{"formula": "ZrTaPd14", "sg": "P4/mmm, no. 123", "xc": "r2SCAN", "resistivity–mean free path product along the worst axis [×10⁻¹⁶ Ω m²]": 15.2}
{"formula": "AgZnGa2", "sg": "Pmna, no. 53", "xc": "r2SCAN", "resistivity–mean free path product along the worst axis [×10⁻¹⁶ Ω m²]": 11.2}
{"formula": "YMg2Pt2", "sg": "I4/mmm", "xc": "r2SCAN", "resistivity–mean free path product along the worst axis [×10⁻¹⁶ Ω m²]": 13.5}
{"formula": "Tl3Mn2ScSe6", "sg": "C2/m, no. 12", "xc": "r2SCAN", "resistivity–mean free path product along the worst axis [×10⁻¹⁶ Ω m²]": 60.9, "spin polarization of the current [%]": 52}
{"formula": "V8Os", "sg": "I4/mmm, no. 139", "xc": "r2SCAN", "resistivity–mean free path product along the worst axis [×10⁻¹⁶ Ω m²]": 8.22}
{"formula": "Nb5Rh6Au", "sg": "Immm, no. 71", "xc": "r2SCAN", "resistivity–mean free path product along the worst axis [×10⁻¹⁶ Ω m²]": 24.9}
{"formula": "VCr6Mn2", "sg": "C2/m, no. 12", "xc": "r2SCAN", "resistivity–mean free path product along the worst axis [×10⁻¹⁶ Ω m²]": 41.2}
{"formula": "Mg2InSi", "sg": "P21/m, no. 11", "xc": "r2SCAN", "resistivity–mean free path product along the worst axis [×10⁻¹⁶ Ω m²]": 21.4}
{"formula": "ZrCu6Si2", "sg": "P4/mmm, no. 123", "xc": "r2SCAN", "resistivity–mean free path product along the worst axis [×10⁻¹⁶ Ω m²]": 13.5}
{"formula": "Y3Rh2AuZn3", "sg": "P-62m", "xc": "r2SCAN", "resistivity–mean free path product along the worst axis [×10⁻¹⁶ Ω m²]": 35.6}
{"formula": "Ti2NbV2B6", "sg": "Cmmm, no. 65", "xc": "r2SCAN", "resistivity–mean free path product along the worst axis [×10⁻¹⁶ Ω m²]": 26.7}
{"formula": "YScAsSe", "sg": "R3m, no. 160", "xc": "r2SCAN", "resistivity–mean free path product along the worst axis [×10⁻¹⁶ Ω m²]": 61.8}
{"formula": "Ca5CuAg4", "sg": "P4/mmm", "xc": "r2SCAN", "resistivity–mean free path product along the worst axis [×10⁻¹⁶ Ω m²]": 10.3}
{"formula": "W3Mo", "sg": "R-3m, no. 166", "xc": "r2SCAN", "resistivity–mean free path product along the worst axis [×10⁻¹⁶ Ω m²]": 8.43}
{"formula": "NbPd2Pt", "sg": "Pmmn, no. 59", "xc": "r2SCAN", "resistivity–mean free path product along the worst axis [×10⁻¹⁶ Ω m²]": 22.7}
{"formula": "La2V2N3", "sg": "C2/m, no. 12", "xc": "r2SCAN", "resistivity–mean free path product along the worst axis [×10⁻¹⁶ Ω m²]": 33.6}